tetragonal rutile SnO2, -1% (110) biaxial strain / rigid-ion Morse (force field) / strain energy: 3.959 meV/atom / average in-plane stress (σxx + σyy)/2 (tensile > 0): -5.412 GPa
cubic Ru-Ni-Zn-Ga compound RuNiZnGa (F-43m, cubic) / HISS (remark: without LO-TO splitting) / top zone-centre optical mode: 244 cm^-1
triclinic Al3 C2 Ga5 O8 (P1, triclinic) / vdW-DF2 / theoretical energy gap: 2.63 eV
tetragonal Ge3 O8 Si1 (P-4, tetragonal), +1.2% (001) biaxial strain / HSE / theoretical lowest direct band-gap energy E_dir: 6.188 eV / strain energy: 0.606 meV/atom / average in-plane stress (σxx + σyy)/2 (tensile > 0): 0.503 GPa
cubic NaLi2Sb (sodium lithium antimonide) (Fm-3m, cubic) / mBEEF / E_f: -0.66 eV atom⁻¹
tetragonal C1 Ga4 O4 (I-4, tetragonal) / SevenNet-l3i5+D3(BJ) (machine-learned potential) (remark: without LO-TO splitting) / top zone-centre optical mode: 691 cm^-1
tetragonal Ge1 Si7 Ti4 (P4mm, tetragonal), keeping the W4GeSi7 lattice / MS-PBEl / mean density of states in a window of roughly ±0.4 eV centred on EF: 0.810 states/eV per atom
tetragonal CsCaSb (cesium calcium antimonide) (P4/nmm, tetragonal), keeping the CsSrSb lattice / HSE / theoretical lowest direct band-gap energy E_dir: 1.939 eV
Nb2FePtSn2 (I-42d), +3% biaxial strain in the (100) plane, other dimensions held / GGA-PBEsol (remark: without LO-TO splitting) / top zone-centre optical mode: 246 cm^-1
hexagonal FeNiAs (iron nickel arsenide) (P-62m, hexagonal) / GGA-PBEsol (remark: not the ground state) / θD^el: 395.7 K
HfNb2WP4 (Pmm2) / PET-OMat-S (machine-learned potential) / E_f: -0.88 eV atom⁻¹
monoclinic Cl6 P1 Rb1 (C2/m, monoclinic) / HSE / theoretical lowest direct band-gap energy E_dir: 3.378 eV / direction-averaged hole mass mh (harmonic mean): 1.880 m_0